First-principles data

At the DFT-r2SCAN level, an O atom (bonded to 2 In and 1 Ga; 1.80 Å from the defect) at interstitial H (charge +1; as a hydroxyl; nearest metals In at 2.7 Å, In at 2.7 Å, In at 2.8 Å, Ga at 3.0 Å and Ga at 3.4 Å) in a-InGaO (In:Ga = 1:1) (remark: such values missed their lab check; a learned potential made the glass) shows a C_Q(¹⁷O) of 3.25 MHz and an asymmetry parameter of the nuclear quadrupole interaction of 0.70.
According to DFT (LDA), Cd-doped layered hexagonal ZnS (25% of cation sites, layers held flat) (σ = 0, single SQS configuration, Zn36Cd12S48) (remark: not checked against measurements) has a total energy difference with respect to the wurtzite phase of 317.6 meV per formula unit.
At the binary-encounter-Bethe (BEB) theory on Hartree-Fock orbitals with an ωB97M-V threshold level, gaseous CoCl3 (name: cobalt trichloride) (remark: not checked against measurements) shows a total EI cross section (12 eV) of 0.00677 Å².
At the optB88-vdW//rev-vdW-DF2 level, the reaction Al(EtCp)Cl* → AlCl* + (EtCp)* on Al/Ru-terminated RuAl(110) (remark: the same calculation in rev-vdW-DF2 missed its lab check; an adsorbate's ring lies on the surface, and has nearly left its metal) shows an activation energy (Ea) relative to the adsorbed reactant state of 0.11 eV.
At the DFT-r2SCAN level, one extra Zn atom in a BPSG network with three B and two P to every 14 Si (charge +2 e, most stable site in each amorphous cell, cell-averaged) (remark: the glass is a bond-switching model) shows a Bader charge on the Zn atom of 1.46 e and a spin moment of the whole cell (N↑ − N↓) of 0.0 μB.
According to DFT-r2SCAN, substitutional Sn on the Hf site complexed with a Li interstitial (Sn_Hf–Li_i) in monoclinic HfO2 [P21/c, #14] (charge state -1) has a mean QTAIM charge q(O) of 2 atoms 1.9 Å from the centre of the defect of -1.37 e, a QTAIM charge of a single O atom 2.2 Å away from the defect centre of -1.33 e, a QTAIM charge of a single O atom 2.4 Å away from the defect centre of -1.32 e, a QTAIM charge of a single O atom 2.6 Å away from the defect centre of -1.34 e, a QTAIM charge of a single O atom 2.8 Å away from the defect centre of -1.30 e and a QTAIM charge of a single Hf atom 2.8 Å away from the defect centre of 2.61 e.
At the DFT (LDA) level, La- and Nb-codoped o-HfO2 (Pca2₁), La at 6.25% and Nb at 6.25% of the cation sublattice (ε = -2% (biaxial), (001) film, Hf28La2Nb2O64 SQS supercell, uniform P reversal, spacer and polar layers trading places) (remark: not checked against measurements) shows a polarisation switching barrier of 53.0 meV per formula unit, an energy of the polarization-reversed state with respect to the starting state, for a fixed dopant arrangement of -2.6 meV per formula unit and a spontaneous polarization Ps (half the switched charge along c) of 59.6 μC/cm².
According to DD-r2SCAN + one-dimensional multiphonon theory with HSE06 coupling, substitutional Ti on the Zr site (Ti_Zr) in m-O2Zr (spin magnetic moments of 2 and 1 μB in charge states +2 and +1, respectively) (remark: the same atoms are lower as another defect; the host also self-traps holes; from an extrapolated curve; such values missed their lab check badly, and real capture can be far faster) has a hole capture cross-section σp at 300 K via direct multiphonon emission, defect charge q = +1 before capture of 1.3e-17 cm².
At the rev-vdW-DF2 level, the Zn_6 cluster on α-Al2O3(0001) hydroxylated with 15.3 bridging OH per nm² (most stable configuration found, no reaction with the surface) (remark: the same calculation in r2SCAN+rVV10 missed its lab check) shows an island binding energy per atom with respect to well-separated adatoms (> 0 if bound) of 0.15 eV, an adatom detachment energy (one atom, final state an isolated adatom) of 0.14 eV, a formation energy per atom relative to the bulk metal of 0.78 eV, a per-atom atomization energy of the supported cluster, to free atoms and the bare surface of 0.32 eV and a splitting energy into 3-atom + 3-atom adsorbed clusters of 0.55 eV.
According to rev-vdW-DF2, ZrHCp2Cl adsorbed on Al-terminated D023-ZrAl3(110) (remark: some starts fell apart, so it may be short-lived) has a minimum adsorbate–surface Zr–Al distance of 3.11 angstrom, a minimum adsorbate–surface Cl–Al distance of 2.42 angstrom, a minimum adsorbate–surface H–Al distance of 1.74 angstrom, a r_max(Zr–C), adsorbate-internal bonds of 2.53 angstrom, a max. C-C bond length (adsorbate) of 1.43 angstrom and an adsorbate Zr–Cl bond length of 2.58 angstrom.
At the PBEsol on r2SCAN+rVV10 geometries level, a free-standing (101) film of 6 cation layers cut from tetragonal (P42/nmc) Hf0.5Zr0.5O2 (indexed on a 3.6 × 3.6 × 5.2 Å cell, Hf and Zr in alternate planes, bare, doped with 1 Be for Hf and 1 O vacancy per 45 Å² cell, dopants in the second cation layer) (remark: the same calculation in r2SCAN+rVV10 missed its lab check; the doped film is only metastable; the doped film is only metastable with the dopants in the middle; includes a rearrangement of a face with the dopants in the middle) shows an E_seg(Be) vs. slab center, negative means segregation is favored of -0.939 eV per Be.
At the r2SCAN+rVV10 level, the reaction As-Se + H2 → As-H + H-Se of one molecule with one As-Se bond in amorphous As2Se3 (at one 2.67 Å bond picked for a low transition state, with the attacked As bonded to 3 Se, and the leaving Se to 2 As at an angle of 108° to the bond, at the transition state) (remark: a learned potential made the glass) shows a net Bader charge of the arsenic atom under attack of 0.62 e, a q_Bader(leaving Se) of -0.47 e, a net Bader charge on the reacting molecule's attacking H of -0.19 e and a net atomic charge of the transferred H from Bader analysis of 0.13 e.
According to r2SCAN molecular dynamics, the recoil ejection of S from the surface of initially bare Cu(111), then modified (added S: 6.1 per nm²) (kick along the outward normal to the S atom, which has 3 S-Cu bonds to the surface and is outermost, 0.66 nm² cell at 0 K, one trajectory after a recoil of 4.769 eV) has an elevation of S relative to its starting height at an elapsed time of 10.08 fs of 0.51 angstrom, an elevation of S relative to its starting height at an elapsed time of 23.26 fs of 1.04 angstrom, an elevation of S relative to its starting height at an elapsed time of 42.09 fs of 1.56 angstrom, an elevation of S relative to its starting height at an elapsed time of 67.07 fs of 2.05 angstrom and an elevation of S relative to its starting height at an elapsed time of 101.04 fs of 2.55 angstrom.
According to DFT-HSE06, N-on-O substitutional defect near the amorphous Al2O3/amorphous In3GaZn2O8 heterointerface (mixed Ga/Zn coordination (2 Ga, 1 Zn), 2.4 Å inside a-In3GaZn2O8 from interface 1) (remark: one site in one model) has a net magnetic moment (spin only) in charge state +2 of 1 μB, a d_min of the N atom (bond to O, q = +2) of 1.329 angstrom, an IAO partial charge on N (charge state +2) of -0.23 e and a largest Hirshfeld atomic magnetic moment, on N, in charge state +2 of 0.63 μB.
At the DFT-r2SCAN level, Rh at the Σ13 (510)[001] symmetric tilt grain boundary in bcc Mo (substituting for Mo 3.0 Å from the boundary plane, one solute atom per 0.76 nm²) (remark: this method missed its lab check) shows an energy of the segregated solute minus that of the solute on a substitutional site in bulk Mo of -0.37 eV.
According to r2SCAN on HSE06 geometries, a Sn-vacancy complex (Sn_C–V_C) in C [Fd-3m, #227] (charge 0, spin 1, about D3d symmetry, nucleus: Sn with 6 C at 2.09 Å, part of the defect, 2.09 Å from the atom with the most spin) (remark: the isotropic part lacks core polarization) has an a_iso(¹¹⁹Sn) of 1116 MHz and an axial component b of the tin-119 hyperfine tensor (A∥ = A_iso + 2b) of -13.2 MHz.
At the r2SCAN+rVV10//rev-vdW-DF2 level, CH3CH2OH(a) → CH3CHOH(a) + H(a) on the Ir(111) surface with a preadsorbed chlorine density of 7.8 atoms/nm² (1.03 nm² of surface per periodic cell) (remark: the same calculation in rev-vdW-DF2 missed its lab check on clean surfaces' barriers; the search may have missed a lower arrangement of the layer; the barrier may be too low, as DFT didn't follow the whole path) shows a reverse barrier referenced to the products adsorbed separately of 0.29 eV and a transition-state level on the energy profile, with the gas-phase reactant as zero of 0.25 eV.
According to LAK on r2SCAN geometries, a Zn atom (bonded to 4 O at 1.85 to 2.08 Å) in amorphous phase of In-Ga-Zn-O with 2:1:3 cation stoichiometry (quenched, defect-free, sample ID 5) (remark: such values missed their lab check; a learned potential made the glass) has a C_Q(⁶⁷Zn) of -29.8 MHz.
At the r2SCAN with semicore states level, a Zn atom (bonded to 4 O at 1.95 to 2.05 Å) in a-InZnO (In:Zn = 5:1) (quenched, defect-free, sample ID 7) (remark: such values missed their lab check; a learned potential made the glass) shows a C_Q(⁶⁷Zn) of 22.0 MHz.
At the r2SCAN ΔSCF on r2SCAN+rVV10 geometries level, an O atom (in C4H12NO3Si; bonded to O and C) of the adsorbed product of the step O-SiMe2(NMe2)* + O3 → O-SiMe(NMe2)(OOOMe)* (earlier: SiMe2(NMe2)2 binds at O-H and loses NMe2 as HNMe2) on SiO2(101) (α-cristobalite, single SiOH: 4.9 nm⁻²) (adsorbed at a surface density of 0.61 × 10¹⁴ per cm²) (remark: not checked against measurements; the product may have lower forms) shows an O 1s initial-state shift vs O bound to O in gaseous O3 of -0.89 eV.
At the rev-vdW-DF2 with HSE06 band edges level, a Zn interstitial (Zn_i) in BN [F-43m, #216] (Δμi = 0 for all elements, relative to the elemental phases) (remark: a lower state may be missing; the guest may have taken a host atom's site; not converged with the cell's size; not checked against measurements) shows a lowest-formation-energy charge state at midgap of 0.00 e.
At the transition-state theory with Eckart tunneling on PW6B95-D3(BJ)//ωB97X-D3(BJ) level, the gas-phase oxidative addition CoCl2 + CH4 → CoH(CH3)Cl2 (remark: the same calculation in ωB97M-V missed its lab check on rates; needs a change of spin, so may be far slower; may be far slower at low pressure) shows a log_10(k∞/cm³ molecule⁻¹ s⁻¹) at 100 °C on the doublet surface of -44.4, a log_10(k∞/cm³ molecule⁻¹ s⁻¹) at 200 °C on the doublet surface of -37.5, a log_10(k∞/cm³ molecule⁻¹ s⁻¹) at 300 °C on the doublet surface of -33.0 and a log_10(k∞/cm³ molecule⁻¹ s⁻¹) at 400 °C on the doublet surface of -29.7.
According to binary-encounter-Bethe (BEB) theory on G0W0 levels//ωB97X-D3(BJ), gaseous GeH3(SiH3) (name: (silyl)germane) (remark: not checked against measurements) has an electron energy at the ionization cross section maximum of 57 eV.
At the transition-state theory on HSE06-D3(BJ)//r2SCAN+rVV10 level, the reaction AlCl3(g) → AlCl2* + Cl* (dissociative adsorption) at two bonded surface atoms (bare Ge and bare Ge) on Ge(110) surface with all other surface sites capped by H (cell cross-section 1.36 nm² parallel to the surface) (remark: r2SCAN+rVV10 missed its lab check on barriers) shows a log10 of the rate coefficient in s⁻¹ for crossing the barrier out of the adsorbed state at 300 °C of 10.9, a log10 of the rate coefficient in s⁻¹ for crossing the barrier out of the adsorbed state at 400 °C of 11.2 and a log10 of the rate coefficient in s⁻¹ for crossing the barrier out of the adsorbed state at 500 °C of 11.4.
According to DFT-r2SCAN, an O atom (neighbours Zn at 1.98 Å (which has 4 O), In at 2.11 Å (5 O), In at 2.24 Å (5 O), In at 2.26 Å (5 O); 2.55 Å from the defect) at an O vacancy holding one H (charge -1; as H on metal; the missing O was bonded to 1 In, 1 Ga and 2 Zn; nearest metals Ga at 1.8 Å, Zn at 2.1 Å, In at 2.4 Å, Zn at 2.7 Å and Ga at 3.2 Å) in amorphous phase of In-Ga-Zn-O with 3:2:1 cation stoichiometry (remark: such values missed their lab check; a learned potential made the glass; it may ionize in a larger cell; metals trap two of the electrons, and in HSE06 such forms are almost never as stable as charge +1) has a C_Q(¹⁷O) of -2.45 MHz and an asymmetry parameter of the nuclear quadrupole interaction of 0.66.
At the ωB97M-V/SMD//B3LYP-D4 level, the aqueous cleavage of the Si-N bond of Si(OH)3-NHSiH3 (a cluster model of silicon nitride) by water (helped by HF) (3 further explicit waters, etchant at 1 mol/L, associative path) (remark: this method missed its lab check; another of the molecules may react from a side branch more easily; ωB97M-V's Si-N barriers are far below those from measured etch rates) shows a ΔG‡(25 °C, largest rise from reactants or any earlier minimum) of 49.4 kJ mol⁻¹ and a log10 of the pseudo-first-order Eyring rate constant per bond in s⁻¹ at 25 °C and 1 mol/L etchant of 4.1.
According to r2SCAN with semicore states, an O atom (bonded to 3 Ga at 1.84 to 2.05 Å) in a-InGaO (In:Ga = 1:5) (quenched, defect-free, sample ID 3) (remark: such values missed their lab check; a learned potential made the glass) has a C_Q(¹⁷O) of 4.73 MHz.
According to r2SCAN + Kubo-Greenwood on PBEsol geometries, amorphous Ta48Ti12N40 (melt-quenched, atoms at rest) (remark: this method missed its lab check on glasses; one sample is partly crystalline; a learned potential made the glass) has an electrical resistivity in the T → 0 limit of 235 uOhm cm.
According to RPBE//rev-vdW-DF2, dissociation of adsorbed Si2H6 into 2 SiH3* on Si-terminated tetragonal MoSi2(112) precovered with 6.5 Br atoms nm⁻² (1.24 nm² of surface per periodic cell) (remark: the surface itself rearranges; the layer has a lower arrangement that the search missed; DFT didn't follow the whole path; the reactant is unbound in this method, so this means little) has an activation energy (Ea) relative to the adsorbed reactant state of 2.74 eV.
At the optB88-vdW//rev-vdW-DF2 level, HCHO* → HCO* + H* on Cp-precovered Ru(0001) (1.9 Cp/nm²) (1.59 nm² of surface per periodic cell) (remark: the same calculation in rev-vdW-DF2 missed its lab check on clean surfaces' barriers; a reactant or product has no intact minimum) shows an activation energy (Ea) relative to the adsorbed reactant state of 0.14 eV.
At the HSE06 on r2SCAN geometries level, an O atom (bonded to 2 Ga and 1 Zn; 2.63 Å from the defect) at interstitial H (charge -1; as H on metal; nearest metals Zn at 1.8 Å, In at 2.0 Å, Zn at 2.6 Å, Ga at 2.8 Å and Ga at 2.9 Å) in amorphous In-Ga-Zn oxide (In:Ga:Zn = 1:3:2) (remark: such values missed their lab check; a learned potential made the glass; usually not the lowest form at this charge) shows a C_Q(¹⁷O) of 5.31 MHz.
At the r2SCAN-D4/SMD//B3LYP-D4 level, the aqueous oxidation of the Si-Si bond of SiH(SiH3)F-SiH3 (a cluster model of silicon) by peracetic acid with HF (3 further explicit waters, etchant at 1 mol/L, its parts already together, multistep oxidation) (remark: this method missed its lab check; the change with temperature is unreliable) shows a log10 of the reaction rate per bond in 1/s from the Eyring equation at 80 °C with the preassociated etchant complex at 1 M of 5.9.